Q: What does r2SCAN give for diffusion of the pair of substitutional Ti and a vacancy on Ni sites along the Σ7 (321)[-111] symmetric tilt grain boundary in CsCl-type NiAl (remark: not checked against measurements)?
A: The defect formation energy at the boundary minus that of the same defect in bulk NiAl is -1.21 eV.

Q: What does r2SCAN give for InGaZnO4 (space group R3m) doped with 1.4×10²¹ cm⁻³ Re on 11.1% of the Ga sites (gallium and zinc occupying different crystal layers, neutral dopant superlattice, r2SCAN cell parameters of the undoped host, site symmetry m (Cs), SOC excluded) (remark: not checked against measurements; another form is close in energy, and other methods may prefer it)?
A: The mean energy of the minority-spin Re d level in the conduction band relative to the VBM is 4.07 eV, the minority-spin Re d conduction-band level bottom above the VBM is 3.62 eV, the E_top(Re d, minority spin, in CB) − E_VBM is 4.45 eV, the occupation of the minority-spin Re d state in the CB is 0.0 % and the fraction of the minority-spin Re d conduction-band state localized on Re is 66 %.

Q: What does r2SCAN on HSE06 geometries give for Hf on Al's site next to interstitial H in θ-Al2O3 (C2/m) (charge +1, spin 1/2, on the Al site with 6 O at a mean 1.93 Å, about Cs symmetry) (remark: this charge is never the stable one)?
A: The total net spin on aluminum atoms is 0.09 electrons, the total net spin on hydrogen atoms is 0.34 electrons, the total net spin on hafnium atoms is 0.18 electrons and the total net spin on oxygen atoms is 0.38 electrons.

Q: What does PBEsol give for antipolar orthorhombic (Pbca) Hf0.5Zr0.5O2 with La on 6.25% of the cation sites and P on 6.25% of the cation sites (stress-free, one quasi-random Hf14Zr14La2P2O64 cell) (remark: not checked against measurements; the polar phase is strongly distorted; a more distorted form of the stress-free polar phase is lower)?
A: The energy difference from the polar Pca2_1 phase, E − E(Pca2_1) is -11.5 meV per formula unit.

Task: estimate the r2SCAN result for a Ga atom (bonded to 5 O; 3.96 Å from the defect) at an O vacancy with one H 2.9 Å away (charge -1; as H on metal; the missing O was bonded to 4 Ga; the metals nearest to the vacant site are Ga at 1.4 Å, Ga at 1.5 Å, Ga at 2.4 Å, Ga at 3.5 Å and Ga at 3.8 Å) in amorphous InGaO_x (In/Ga = 1/5) (remark: such values missed their lab check; a learned potential made the glass; metals trap two of the electrons, and in HSE06 such forms are almost never as stable as charge +1).
Answer: ⁷¹Ga C_Q -29.2 MHz and electric-field-gradient (EFG) asymmetry η 0.18

Q: What does HSE06 on r2SCAN geometries give for substitutional Se on the As site at the As-core 90° Shockley partial in GaAs (F-43m, #216) (Burgers vector 1/6⟨112⟩, line along ⟨110⟩, glide plane (111), core structure: glide set, with the double-period reconstruction, one defect per 16.0 Å of line) (remark: not checked against measurements; includes the potential of a charged line, which depends on the cell)?
A: The core-site defect level (+1/-1) above bulk Ev is 0.41 eV, the core-site defect level (-1/-2) above bulk Ev is 0.85 eV and the core-site defect level (-2/-3) above bulk Ev is 0.92 eV.

Q: What does harmonic transition-state theory on r2SCAN+rVV10//rev-vdW-DF2 give for H–P bond cleavage in adsorbed PH on Rh(100), leaving H* and P* (remark: the same calculation in rev-vdW-DF2 missed its lab check on barriers; the saddle is mainly another motion than the bond's breaking)?
A: The decadic logarithm of the forward rate coefficient in s⁻¹ at 200 °C is 6.9, the decadic logarithm of the forward rate coefficient in s⁻¹ at 300 °C is 8.1, the decadic logarithm of the forward rate coefficient in s⁻¹ at 400 °C is 8.8 and the lg(k_rev/s⁻¹) at 300 °C, site-normalised, unit coverages is 3.6.

Task: estimate the r2SCAN+rVV10 result for Pca2₁ Hf0.5Zr0.5O2 with Al on 6.25% and P on 6.25% of the cation sites (fully relaxed Hf14Zr14Al2P2O64 supercell, one special quasi-random structure) (remark: not checked against measurements; uncertain, as one strain is very soft).
Answer: Hill-averaged bulk modulus 188 GPa and Hill-averaged shear modulus 87 GPa

Task: estimate the r2SCAN-D4/SMD//B3LYP-D4 with no outer waters and a literature proton hydration energy result for the aqueous equilibrium [Ce(C2H3O2)2(H2O)6]⁺ ⇌ [Ce(C2H3O2)2(OH)(H2O)3] + 2 H2O + H⁺ (ligand, in any protonation state: acetate) (remark: the same calculation in ωB97M-V/SMD missed its lab check; the method's mean absolute error on like measurements is 4.0 log units; Ce's f orbital was held fixed, which can move it by several kJ/mol).
Answer: pKa value at 25 °C 10.3

Task: estimate the r2SCAN+rVV10 result for the reaction Si-O + H2S → Si-SH + H-O of one molecule with one Si-O bond in fluorinated silica glass (SiOF) at 7 at.% F (simulated as Si36F8O68) (site selected as typical, Si–O distance 1.61 Å, first shell of 4 O for the attacked Si and 2 Si for the leaving O, Si–O–Si = 168°) (remark: this method missed its lab check on reaction energies; the glass is a bond-switching model).
Answer: energy of reaction from the separated gas molecule and glass, negative when energetically favored 1.00 eV

Q: What does RPBE//rev-vdW-DF2 give for the reaction CuCl* → Cu* + Cl* on Al-terminated θ-CuAl2(001) precovered with 19.2 H per nm² (slab area 1.46 × 10⁻¹⁴ cm² per cell) (remark: the surface itself rearranges; the barrier may be too high, as the path starts above the reactants' lowest state; the saddle has no imaginary mode on a rigid slab; the layer rearranges into a higher form than its reference, and a lower one may exist; the saddle is mainly another motion than the bond's breaking)?
A: The transition-state energy relative to the separately adsorbed products is 0.84 eV.

Q: What does r2SCAN molecular dynamics give for a PKA on the Al sublattice of AlAs (F-43m, #216) (E_PKA = 24.8 eV, single run, coordination 4 As, 144-atom box, 0 K, recoil angle ≈3° to [100] and 53° to a PKA-to-neighbor bond vector, impact parameter b = 1.8 Å for As 4.3 Å ahead)?
A: The E_kin of the PKA at 3.39 fs is 23.84 eV, the E_kin of the PKA at 5.13 fs is 22.77 eV, the E_kin of the PKA at 7.81 fs is 20.94 eV, the E_kin of the PKA at 10.6 fs is 19.53 eV, the E_kin of the PKA at 16.37 fs is 19.11 eV and the E_kin of the PKA at 24.07 fs is 18.35 eV.